Calculated properties

crystal	case	functional	remark	result
CdTe	complex formed by a hydrogen interstitial defect and a hydrogen interstitial defect, lowest-energy structure taken separately for each charge	HSE06	not checked against measurements	relaxation volume in charge state 0 5.5 Å3; minimum dE_f/dε over defect orientations for biaxial tensile strain in the (001) plane, charge state 0 -16 meV/%; maximum dE_f/dε over defect orientations for biaxial tensile strain in the (001) plane, charge state 0 -7 meV/%; dE_f/dε for uniaxial stress ∥ [110] (ε > 0 in tension, q = 0, min. over orientations) -8 meV/%; strain derivative of the defect formation energy for uniaxial stress along [110] (tensile strain positive), charge state 0, maximum over defect orientations -3 meV/%
the gas-phase reaction ZnEt2 + NH3 → ZnEt(NH2) + C2H6	-	r2SCAN-D4//PBE0-D3(BJ)	not checked against measurements	reaction enthalpy ΔH<sub>r</sub> at T = 298 K -50.5 kJ mol⁻¹
interstitial O in amorphous InGaZnO4 of low density (5.24 g/cm³)	at a site where it rests at charge 0 as a peroxide ion, with O bonded to In at 2.14 Å, In at 2.15 Å, and O bonded to Zn at 2.04 Å, In at 2.28 Å, Fermi level at the conduction band minimum, against ½O2	HSE06 (relaxed in HSE06)	a learned potential made the glass; not checked against measurements, and a related check on crystals missed; one site in one model	formation energy in charge state 0 0.94 eV; formation energy in charge state -1 0.18 eV
a-InGaZnO (In:Ga:Zn = 1:1:2) with one O atom replaced by F	fourfold O site in the pristine host, with Ga at 1.90 Å, Zn at 2.08 and 2.25 Å, and In at 2.09 Å	HSE06 (relaxed in HSE06)	a learned potential made the glass; not checked against measurements; one site in one model; includes a lasting rearrangement of the glass	O-vacancy filling reaction energy vs. ½F<sub>2</sub> (q<sub>empty</sub> = 0, q<sub>filled</sub> = +1, E<sub>F</sub> at CBM, favorable below zero) -3.49 eV; O-vacancy filling reaction energy vs. ½F<sub>2</sub> (q<sub>empty</sub> = +2, q<sub>filled</sub> = +1, E<sub>F</sub> at CBM, favorable below zero) -3.76 eV
ZnO	complex formed by lithium substituting for zinc and a zinc monovacancy, charge -2, spin 1/2, about C1 symmetry, nucleus: Li with 4 O at 1.92 to 1.98 Å, part of the defect, 1.98 Å from the atom with the most spin	PBEsol on HSE06 geometries	-	isotropic HFCC of ⁷Li -2.39 MHz; dipolar HFCC A<sub>dip</sub> of ⁷Li (A∥ = A<sub>iso</sub> + 2A_dip) 1.81 MHz; quadrupole coupling constant χ(⁷Li) -0.08 MHz; net spin within the atom's Voronoi cell -0.002 electrons
gaseous WO(OEt)2	name: diethoxooxotungsten	ωB97M-V//ωB97X-D3(BJ)	not checked against measurements	ionization energy (adiabatic) 7.18 eV
SiO<sub>2</sub>(101) surface in the α-cristobalite phase with a silanol number of 4.9 OH/nm² (single silanols)	etch step (*CH2)(*O)2SiF + H2O(g) → (*CH2)(*O)SiF(OH) + *OH (H2O breaking the Si-O back bond; CH2 in place of one of the site's O neighbours), 1.63 nm² surface cell	transition-state theory on HSE06-D3(BJ)//r2SCAN+rVV10 with a CCSD(T) cluster correction	r2SCAN+rVV10 missed its lab check on barriers; a higher saddle may lie on the way	log10 of the rate of passage through the TS in s⁻¹ per free site from the gas-phase reactant at 1 Torr and 25 °C -20.6; log10 of the rate of passage through the TS in s⁻¹ per free site from the gas-phase reactant at 1 Torr and 250 °C -11.1; log10 of the rate of passage through the TS in s⁻¹ per free site from the gas-phase reactant at 1 Torr and 600 °C -6.0; decadic logarithm of the barrier-crossing rate constant in s⁻¹ from the adsorbed state at 25 °C -19.7; decadic logarithm of the barrier-crossing rate constant in s⁻¹ from the adsorbed state at 250 °C -6.3; decadic logarithm of the barrier-crossing rate constant in s⁻¹ from the adsorbed state at 600 °C 0.7
polar Pca2₁ phase of Hf<sub>0.5</sub>Zr<sub>0.5</sub>O<sub>2</sub> with 3.12 cat.% Lu and 3.12 cat.% Ta	cell relaxed to zero stress, single Hf<sub>15</sub>Zr<sub>15</sub>LuTaO<sub>64</sub> SQS, all units switched together via the tetragonal structure	PBEsol	not checked against measurements	energy barrier for polarization reversal 56.9 meV per formula unit; energy offset of the reversed-polarization state from the starting state, without dopant migration -0.6 meV per formula unit; switched charge density along c divided by two (P<sub>s</sub>) 54.3 μC cm⁻²
clean TiN(100) surface	tetrakis(dimethylamido)molybdenum adsorbed on a full inhibitor layer of butanethiol (bound by BuSH → C4H9S* + ½ H2; 5.6 per nm²), 1.78 nm² supercell	optB88-vdW//r2SCAN+rVV10	not checked against measurements; the reference layer relaxed to a lower form	molecular ΔE<sub>ads</sub> (negative for binding) -0.81 eV
gaseous WCl2Br3	name: tribromodichlorotungsten	ωB97X-D3(BJ)	-	net atomic charge of tungsten in the Hirshfeld scheme 0.44 e; minimum Hirshfeld charge on a single Cl atom -0.16 e; maximum Cl partial atomic charge (Hirshfeld) -0.03 e; minimum Hirshfeld charge on a single Br atom -0.14 e; maximum Br partial atomic charge (Hirshfeld) -0.05 e; Hirshfeld spin density on W 0.77
reaction W((CH3)3CN)2(N(CH3)2)2* → W((CH3)3CN)2(N(CH3)2)* + N(CH3)2* on W(110)	-	rev-vdW-DF2	this method puts whole depositions too far uphill	ΔE<sub>r</sub> (each adsorbed species calculated separately) -0.97 eV
gas-phase reaction HfCl4 + Si(OH)2(OSiH3)2 → Hf(OSi(OH)(OSiH3)2)Cl3 + HCl	second reactant: a molecular model of a geminal silanol; surface modeled: silica	PBE0-D3(BJ)//ωB97X-D3(BJ)	not checked against measurements; the new group bends back onto the metal, which a surface may not allow	enthalpy change of the reaction at 298 K -11.7 kJ mol⁻¹